Simulation summary

According to r2SCAN, LiHf3N4 [No. 221] has an average volume per atom of 11.0 A^3/atom.